Computed values

Crystal, Symmetry, Case, Method, Remark, Result
"amorphous mixed oxide of indium, gallium and zinc in the atomic proportions 4:2:3", -, hydroxyl's O at interstitial H (charge +1), LAK with a full core hole on r2SCAN geometries, such values missed their lab check; a learned potential made the glass; some sites aren't minima in HSE06; some sites include a lasting rearrangement of the glass, "intensity-weighted mean energy of O K-edge absorption in the 528–548 eV range, averaged over 16 sites, with spectra broadened by 1 eV and calibrated to the measured peak of ZnO 539.36 eV; lowest O K-edge XAS centroid among 16 sites (528–548 eV window, 1 eV broadening, aligned to the experimental peak of ZnO) 538.92 eV; highest of 16 site-resolved oxygen K-edge absorption centroids (taken from 528 to 548 eV, spectra broadened by 1 eV and calibrated to the experimental ZnO peak) 539.74 eV; 1σ spread of the O K-edge absorption centroid over 16 sites 0.22 eV; centroid of the O K-edge X-ray absorption spectrum from 528 to 548 eV, broadened by 1 eV, aligned to the experimental peak of ZnO and averaged over the 3 O sites coordinated by 2 In and 1 Zn 539.59 eV; centroid of the O K-edge X-ray absorption spectrum from 528 to 548 eV, broadened by 1 eV, aligned to the experimental peak of ZnO and averaged over the 6 O sites coordinated by 1 In and 2 Zn 539.26 eV"
AlAs, -, substitutional Hf on the Al site, hybrid DFT (HSE06), -, "shortest Hf–As separation, defect charge +1 2.58 Å; distance of the Hf atom from the lattice site, charge +1 0.09 Å"
rutile TiO2 codoped with 1 Al_Ti and 1 Ta_Ti per 8 f.u., -, "lowest arrangement found, (101) film clamped to the lattice of IrO2, space group P1", DFT (PBEsol), not checked against measurements; for one orientation of the dopants, "strain energy E_strain relative to the zero-stress cell 11.4 meV per formula unit; average in-plane stress σ_avg (> 0 for tension) -3.6 GPa; basal-parameter misfit strain imposed on the film plane (+ tensile, − compressive) -2.61 %; c-parameter misfit strain imposed on the film plane (+ tensile, − compressive) 6.96 %"
Ru atom occupying an Zr site in amorphous Cu50Zr50, -, mean over sites, RPBE on r2SCAN geometries, not checked against measurements; a learned potential made the glass; only 1 site gave a value, substitution energy relative to bulk Ru and bulk Zr 0.11 eV
"amorphous mixed oxide of indium, gallium and zinc in the atomic proportions 1:1:2", -, "Zn atom (bonded to 4 O; 3.79 Å from the defect) at interstitial H (charge +1; as a hydroxyl; nearest metals Zn at 2.6 Å, In at 2.6 Å, In at 2.8 Å, Zn at 2.8 Å and Ga at 3.0 Å)", DFT (r2SCAN), such values missed their lab check; a learned potential made the glass, nuclear quadrupole coupling constant C_Q of ⁶⁷Zn -9.8 MHz; electric-field-gradient (EFG) asymmetry η 0.81
amorphous SiO2 surface with a coverage of 4.1 OH/nm², -, "etch step (*O)2Si(OH)2 + H3PO4(g) → (*O)Si(OH)2(OPO(OH)2) + *OH (H3PO4 breaking the Si-O back bond; once the site has reacted with 1 H2O), at the Si that starts bonded to O at 1.61, O at 1.63, O at 1.63 and O at 1.63 Å, whose 1.63 Å bond breaks, 1.45 nm² cell", HSE06-D3(BJ)//r2SCAN+rVV10 with a CCSD(T) cluster correction, "r2SCAN+rVV10 missed its lab check on barriers; a higher saddle may lie on the way; one patch of a glass that a learned potential made; one site of one small amorphous model; the surface is metastable, as it has a lower form", E_a (from the adsorbed state) 1.25 eV; relative TS energy (separated reactants = 0) -0.17 eV; reverse barrier 0.75 eV
rutile O2Sn, -, "substitutional C on the O site, charge -1, spin 1/2, about C2v symmetry, nucleus: O with 3 Sn at 2.03 to 2.10 Å, 3.0 Å from the atom with the most spin, mean of 4 alike", DD-PBE0 on HSE06 geometries, -, ¹⁷O Fermi contact term -9.40 MHz; anisotropic ¹⁷O hyperfine coupling constant b (A∥ = a + 2b) -2.37 MHz; ¹⁷O quadrupole coupling constant 6.38 MHz; integrated spin magnetization in the atom's Voronoi volume 0.016 electrons
gas-phase reaction MoOCl4 + Si(NH2)(OSiH3)3 → Mo(NHSi(OSiH3)3)(OH)Cl4, -, second reactant: a molecular model of an amino group on oxide; surface modeled: silicon oxynitride, PBE0-D3(BJ)//ωB97X-D3(BJ) (ωB97X-V for some structures), not checked against measurements, 298 K activation enthalpy for the singlet channel measured from the separated-reactant asymptote 121.1 kJ mol⁻¹
amorphous InGaZnO4 (cooled at 3 K/ps), -, "Zn atom (bonded to 4 O; 3.21 Å from the defect) at an O vacancy (charge 0; the missing O was bonded to 1 Ga and 2 Zn; nearest metals Zn at 1.5 Å, Ga at 1.7 Å, Zn at 1.9 Å, Zn at 3.2 Å and Zn at 3.5 Å)", DFT (r2SCAN), not checked against measurements; a learned potential made the glass; with the core hole its sign may differ, Zn 1s BE shift (initial state only) vs. mean Zn BE of the defect-free film 0.37 eV; initial-state Zn 1s core-level shift (CLS) from the same atom's binding energy in the pristine structure -0.05 eV
the reaction Mo((CH3)3CN)2(NH2)* → Mo((CH3)3CN)2(NH)* + H* on Mo/N-terminated β-Mo2N(001), -, -, RPBE//rev-vdW-DF2, the program warned about an electronic state, E_a from the adsorbed reactant 1.03 eV
reaction Rh(CH2CHCHCH2)Cp(g) + 18 H2O(g) → Rh(s) + 9 CO2(g) + 47/2 H2(g), -, -, r2SCAN+rVV10//rev-vdW-DF2, "this method missed its lab check, putting depositions too far uphill", "electronic reaction energy ΔE_r 8.80 eV; thermodynamic driving force as ΔG of reaction at 200 °C, each gas at 1 bar -2.00 eV; thermodynamic driving force as ΔG of reaction at 300 °C, each gas at 1 bar -3.40 eV; thermodynamic driving force as ΔG of reaction at 400 °C, each gas at 1 bar -4.87 eV"
scission of surface-bound CH3C into surface-bound CH3 and a carbon adatom on the Co/Si termination of CoSi(100), -, -, harmonic transition-state theory on rev-vdW-DF2, this method missed its lab check on barriers, "log10(k_1/s⁻¹), forward step, T = 200 °C -8.5; log10(k_1/s⁻¹), forward step, T = 300 °C -4.7; log10(k_1/s⁻¹), forward step, T = 400 °C -2.0"
a-GaZnO (Ga:Zn = 1:1), -, "H atom (neighbours Ga at 1.67 Å (which has 3 O), Ga at 1.73 Å (3 O); nearest O at 2.60 and 2.62 Å) at an O vacancy holding one H (charge +1; as H on metal; the missing O was bonded to 3 Ga; nearest metals Ga at 1.7 Å, Ga at 2.0 Å, Ga at 2.7 Å, Zn at 3.2 Å and Zn at 3.2 Å)", HSE06 on r2SCAN geometries, "such values missed their lab check, which had only other elements; a learned potential made the glass", quadrupolar coupling C_Q(²H) 0.057 MHz; electric-field-gradient (EFG) asymmetry η 0.76
"Sn(NMe2)4 adsorbed on fluorinated β-Ga2O3(010), with 2.9 terminal F and 8.7 bridging F per nm²", -, "coverage 0.73 per nm², intact", HSE06-D3//r2SCAN+rVV10, "not checked against measurements; the surface is metastable, as it has a lower form", "electronic adsorption energy ΔE_ads, exothermic negative -3.62 eV"
gas-phase dissociation TiCp(OH)3 → TiCp(OH)2 + OH, -, -, r2SCAN-D4//ωB97X-D3(BJ), not checked against measurements, BDE at 0 K 4.17 eV
amorphous phosphosilicate with a 1:8 phosphorus-to-silicon atom ratio (represented by Si32P4O74), -, "reaction P-O + HF → P-F + H-O of one molecule with one P-O bond, at one 1.56 Å bond picked as typical, with the attacked P bonded to 4 O, and the leaving O to 1 P and 1 Si at an angle of 143° to the bond", r2SCAN+rVV10, the glass is a bond-switching model, ZPE correction to the energy of the reactant complex (relative to the isolated molecule and pristine glass) 0.07 eV; zero-point contribution to the energy of reaction (referenced to the isolated molecule and pristine glass) 0.11 eV
an isolated pair of neutral Cl and Pt atoms, -, "lowest electronic state found, positive if the Pt end is positive", scalar-relativistic r2SCAN, -, electric dipole moment at an internuclear distance of 1.3 Å 1.31 D; electric dipole moment at an internuclear distance of 1.4 Å 1.29 D; electric dipole moment at an internuclear distance of 1.5 Å 1.24 D; electric dipole moment at an internuclear distance of 1.6 Å 1.22 D; electric dipole moment at an internuclear distance of 1.8 Å 1.39 D; electric dipole moment at an internuclear distance of 2 Å 1.87 D
N substituting for O at the 180° domain wall on (010) in ferroelectric orthorhombic (Pca2_1) HfO2, -, "with the tetragonal pattern reversed and the polar layers in register, which is locally Pbca, at +1% biaxial strain across the polar axis, charge -1, defect at (0.25, 0.25, 0.25) of the non-polar parent's cell, 4-fold O site, one defect per 53 Å² of wall, wall moving with oxygen crossing the cation plane", r2SCAN on r2SCAN+rVV10 geometries, "not checked against measurements; uncorrected for its images' field, which can attract the wall", "activation energy of the single wall step that crosses the defect, taken in the easier direction 0.919 eV; domain-wall step barrier through the defect, harder direction 0.938 eV; largest overall uphill energy for the domain wall to get past the defect, easier of the two directions 0.989 eV; ΔE_barrier for the DW to pass the defect, overall, harder direction 1.010 eV"
pristine Cu(111), -, "reaction SiH2I2 → SiH2I* + I* at a full inhibitor layer of aniline (bound by aniline → C6H6N* + ½ H2; 5.4 per nm²), 1.48 nm² cell, gas at 10 Pa", transition-state theory on optB88-vdW//r2SCAN+rVV10, "not checked against measurements; from a constrained structure, not a true saddle; the final products' energy is unknown; with estimated vibrations", "log₁₀ of the net reaction rate per surface site (s⁻¹) at 250 °C, side reactions ignored -29.0; log₁₀ of the net reaction rate per surface site (s⁻¹) at 400 °C, side reactions ignored -22.3; log₁₀ of the net reaction rate per surface site (s⁻¹) at 550 °C, side reactions ignored -18.0"
N on O's site in amorphous In-Zn oxide (In:Zn = 2:1), -, "at an O site originally bonded to In at 2.10 Å, In at 2.18 Å, In at 2.26 Å, In at 2.26 Å", DD-PBE0, "a learned potential made the glass; not checked against measurements, and a related check on crystals missed; one site in one model", "reaction energy for filling the oxygen vacancy with ½N2 (charge state 0 → -1, Fermi level at the CBM, negative if favorable) 0.95 eV; reaction energy for filling the oxygen vacancy with ½N2 (charge state +2 → -1, Fermi level at the CBM, negative if favorable) 1.15 eV"
"Si adatom on HfSi2(021) (C49 phase, Si-terminated)", -, top atoms shifted to the lowest form found in the cut's own cell, RPBE, not checked against measurements; uses lower magnetic states in which it wasn't relaxed, E_f^eff at 300 °C (relative to stoichiometric bulk) 0.24 eV
O vacancy near the interface of monoclinic HfO2(001) on amorphous SiO2, -, "1.9 Å into the amorphous SiO2 from interface 2, at a site bonded to 2 Si", TASK, one site in one model; a nearby site is lower; a lower state of another sort isn't counted; the same calculation in HSE06 missed its lab check, ε(+2/0) − E_VBM (monoclinic HfO2) 1.92 eV
"NH2/NH-terminated β-Si3N4(0001) (6.0 NH2/nm², 6.0 NH/nm²)", -, "etch step (*N)ZrF3 + H2O(g) → *NH + ZrF3(OH)(g) (H2O breaking the last Zr-N back bond; once the site has reacted with 2 HF; Zr in place of the reacting Si atom; the site also has a dative bond to *NH2), 1.50 nm² cell", RPBE//r2SCAN+rVV10, r2SCAN+rVV10 missed its lab check on barriers, "E_a (from the adsorbed state) 0.73 eV; relative TS energy (separated reactants = 0) 0.70 eV; E_a,rev (from adsorbed products) 1.06 eV; effective barrier (largest energy rise from an earlier to a later state along the pathway, including desorption) 0.73 eV"
reaction Ru(PhEt)(chd)* → Ru(cyclo[CH2CHCHCHCHCH])(PhEt)* + H* on Ru(0001) precovered with 10.1 H per nm², -, "1.59 nm² cell, PhEt: ethylbenzene, chd: 1,3-cyclohexadiene", rev-vdW-DF2, this method missed its lab check on clean surfaces' barriers; the search may have missed a lower arrangement of the layer; any barrier to entering the layer is left out, E_TS − E(gas-phase reactant) -0.40 eV
the reaction IrH(PF3)4(g) + Al(C2H5)3(g) → IrAl(s) + 4 PF3(g) + 3 C2H4(g) + 2 H2(g), -, -, ωB97M-V with measured sublimation enthalpies and rev-vdW-DF2's formation energy of the solid, this method missed its lab check, "change in enthalpy on reaction, ΔH, at 298 K 3.07 eV"
LiNi2Si, Fm-3m, -, LAK, not checked against measurements, "combined area of the spin-up and spin-down Fermi surfaces 48.0 Å⁻²; average Fermi velocity 5.95 ×10⁵ m/s; electronic density of states at the Fermi energy, N(E_F) 0.577 states/(eV atom)"
wurtzite Al0.75Sc0.25N containing 8.33 at.% yttrium relative to total cations, -, "(0001) film at -1% biaxial strain, one quasi-random Al32Sc12Y4N48 cell", DFT (PBEsol), not checked against measurements, "static relative permittivity ε_r normal to c at constant strain 10.16; static dielectric constant parallel to c at constant strain, ε_∥^S 13.53"
reaction SiI2CH3* → CH3* + SiI2* on Si-terminated PtSi(011) (axes b < a < c), -, -, harmonic transition-state theory on rev-vdW-DF2, this method missed its lab check on barriers, "log10(k_1/s⁻¹), forward step, T = 200 °C -0.1; log10(k_1/s⁻¹), forward step, T = 300 °C 2.1; log10(k_1/s⁻¹), forward step, T = 400 °C 3.8; 300 °C reverse rate constant per site at unit coverages, log10(k/s⁻¹) -1.1"
gaseous RuCpEt(CO), -, name: carbonyl(cyclopentadienyl)(ethyl)ruthenium, ωB97M-V//ωB97X-D3(BJ), -, ruthenium 4d content of the orbital containing the added electron in the rearranged negative ion 60 %; carbon 2p content of the orbital containing the added electron in the rearranged negative ion 30 %; r.m.s. radius of the captured electron's orbital in the anion after structural rearrangement 1.8 Å
"amorphous mixed oxide of indium, gallium and zinc in the atomic proportions 1:3:2", -, "Ga atom (bonded to 4 O at 1.83 to 1.91 Å), defect-free, quenched sample 5", r2SCAN with semicore states, "such values missed their lab check; a learned potential made the glass; the sign means little, as η is near 1", ⁷¹Ga quadrupole coupling constant (C_Q) -12.5 MHz
AlRu, Pm-3m, "vacancy-mediated Sn diffusion, on Al's site, paired with a vacancy of Al", PBEsol on r2SCAN geometries, not checked against measurements; a structure wasn't relaxed in its final electronic state; the vacancy wasn't relaxed in its final electronic state, "vacancy–solute binding energy, positive for attraction 0.34 eV"
V_O near the interface of HfO2/SiO2 on Si0.5Ge0.5(001) pseudomorphically strained to Si, -, "0.1 Å into the amorphous SiO2 from interface 1, the upper (001) face of Si0.5Ge0.5 against SiO2, at a site bonded to 2 Si", DFT (r2SCAN), one site in one model; one charge is only metastable; the same calculation in HSE06 missed its lab check, Fermi level position above the Si0.5Ge0.5 VBM where the stable charge state changes between 0 and -1 2.42 eV